TiSe₃ (titanium triselenide) (P2₁/m) / HSE06 + spin-orbit coupling / ratio of electrical conductivity to relaxation time along the highest-conductivity axis at 300 K without doping: 0.0012 ×10¹⁸ per Ω m s / ratio of electrical conductivity to relaxation time along the highest-conductivity axis at 600 K without doping: 0.30 ×10¹⁸ per Ω m s / ratio of electrical conductivity to relaxation time along the highest-conductivity axis at 900 K without doping: 2.4 ×10¹⁸ per Ω m s / σ2/τ (undoped, 300 K): 0.00026 ×10¹⁸ per Ω m s / σ2/τ (undoped, 600 K): 0.070 ×10¹⁸ per Ω m s / σ2/τ (undoped, 900 K): 0.63 ×10¹⁸ per Ω m s
Mg2CoH5 (P4/nmm) / HSE06 + spin-orbit coupling / relaxation-time-normalized electrical conductivity of the undoped crystal parallel to the a axis at 900 K: 0.0024 ×10¹⁸ per Ω m s / relaxation-time-normalized electrical conductivity of the undoped crystal parallel to the c axis at 900 K: 0.0031 ×10¹⁸ per Ω m s